DFT results

## Hf_W in free-standing monolayer 2H-WS2
r2SCAN+rVV10 with spin–orbit coupling results
remark: depends on the cell's size; such values missed their lab check
(1+/0) level relative to the valence band maximum: -0.26 eV
donor ionization energy (1+/0): 1.98 eV
absolute (+1/0) transition level (vacuum level = 0): -5.99 eV

## 2H-MoSe2 (P63/mmc), interstitial Zn
DD-RSH-CAM results
remark: a lower state may be missing; this method missed its lab check
(2+/1+) level relative to the valence band maximum: 0.51 eV
(2+/1+) level's depth below the conduction band minimum: 0.88 eV
(1+/0) level relative to the valence band maximum: 0.81 eV
donor ionization energy (1+/0): 0.58 eV

## monoclinic Ga2O3, C_{i}, energetically preferred configuration in each charge state
hybrid DFT (HSE06) results
remark: not checked against measurements
(2+/0) level relative to the valence band maximum: 3.41 eV
rate of change with pressure of E_T − E_V for the (+2/0) level: 5 meV/GPa
d[E_C − ε(+2/0)]/dP: 41 meV/GPa

## tetragonal HfO4Si (I4_1/amd, no. 141), Ga_{Hf}
r2SCAN with HSE06 band edges results
remark: a charge may not be stable; the host's gap may be too narrow; the carriers probably lie mostly on the host's atoms; this method missed its lab check
(1-/2-) level relative to the valence band maximum: 6.21 eV
(1-/2-) level's depth below the conduction band minimum: 1.04 eV

## rutile (O2Ti), Ga_{Ti}
r2SCAN with HSE06 band edges + a polaron self-interaction correction results
remark: a charge may not be stable; the host's gap is unsure; the carriers probably lie mostly on the host's atoms; this method missed its lab check
(1+/0) level relative to the valence band maximum: 0.07 eV
donor ionization energy (1+/0): 3.30 eV
acceptor ionization energy (0/1-): 0.14 eV
(0/1-) level's depth below the conduction band minimum: 3.24 eV

## cubic Y2O3 (Ia-3), interstitial Pd
r2SCAN with HSE06 band edges results
remark: a lower state may be missing; less sure for a partly filled d or f shell; the host's gap may be too narrow
(2+/1+) level relative to the valence band maximum: 2.15 eV
(2+/1+) level's depth below the conduction band minimum: 3.51 eV
(1+/0) level relative to the valence band maximum: 2.87 eV
donor ionization energy (1+/0): 2.78 eV
(0/2-) level relative to the valence band maximum: 4.77 eV
(0/2-) level's depth below the conduction band minimum: 0.88 eV

## OZn, Co_{i}
hybrid DFT (HSE06) results
remark: a lower state may be missing; less sure for a partly filled d or f shell; the host's gap may be too narrow; this method missed its lab check
(2+/1+) level relative to the valence band maximum: 2.36 eV
(2+/1+) level's depth below the conduction band minimum: 0.19 eV

## interstitial O in a non-crystalline In-Ga-Zn mixed oxide (In:Ga:Zn = 5:1:3 by moles of metal), settles as a peroxide anion when the defect charge is 0, O coordination 1.87 Å (Ga) and 2.20 Å (In), partner O coordination 1.98 and 2.07 Å (both Zn)
DFT (r2SCAN) results
remark: a learned potential made the glass; not checked against measurements, and a related check on crystals missed; one site in one model
(0/2-) level relative to the valence band maximum: 0.66 eV